DFT results

CoSO (P3m1, #156) | rev-vdW-DF2 | density of states within about 0.2 eV of the Fermi energy: 0.994 states/eV per atom | Fermi-surface average of vF: 1.949 10⁵ m/s
PbI2(001) slab (P42/mnm, #136), 7.1 Å thick | LDA (remark: doubtful: it includes the strain energy of another functional's geometry) | surface energy: 0.28 J/m^2
alpha-cristobalite GeO2 (P41212, #92) | PBE | calculated min. direct gap: 2.876 eV [expt.: GeO2 (rutile, P42/mnm): band gap 4.68 eV]
CaH2O2 (P-3m1), sheet, 1 layer | MACE-MPA-0+D3(BJ) (machine-learned potential) | formation energy from the elements: -2.05 eV/atom